AlFeGa₄ in I4/mcm, tetragonal by r2SCAN + spin-orbit coupling -> Fe orbital moment for magnetization along the a axis 0.050 μ_B
CrNb₆V in I4/mmm, tetragonal by r2SCAN + spin-orbit coupling -> V orbital moment for magnetization along the a axis -0.050 μ_B
C26H32Cl2MnN4O2 in P-1 by r2SCAN + spin-orbit coupling -> orbital moment per Mn atom for M ∥ [1 0.09 0.26] 0.004 μ_B, orbital moment per Mn atom for M ∥ [0.02 1 0.26] 0.003 μ_B
TaMoCo6 in P-6m2 by r2SCAN + spin-orbit coupling -> orbital moment μ_L of Ta with magnetisation parallel to [210] -0.002 μ_B, orbital moment μ_L of Mo with magnetisation parallel to [210] -0.004 μ_B